With r2SCAN, we obtain for HfNb3C4 (C2/m) (slab: large) an adsorption energy of F by r2SCAN of -1.626 eV.
Calculations on Ta4Co4Si7(100) (I4/mmm) with r2SCAN yield an adsorption energy of F by r2SCAN of -1.374 eV.
Calculations on ScTi2O5(10-1) (C2/c) with r2SCAN yield an adsorption energy of F by r2SCAN of -2.822 eV.
Calculations on YCu4Au8(100) (I4/mmm) (slab: large) with r2SCAN yield an adsorption energy of F by r2SCAN of -1.626 eV.
Calculations on HfZr3N(010) (Pmn21) with r2SCAN yield an adsorption energy of F by r2SCAN of -3.112 eV.
With r2SCAN, we obtain for the (010) surface of Ti4AgIn (Cmmm) an adsorption energy of F by r2SCAN of -2.674 eV.
Calculations on the (01-12) surface of ZrTa2C3 (P-3m1) (slab: large) with r2SCAN yield an adsorption energy of F by r2SCAN of -1.508 eV.
With r2SCAN, we obtain for NiPtSi2(11-1) (P21/m) an adsorption energy of F by r2SCAN of -1.385 eV.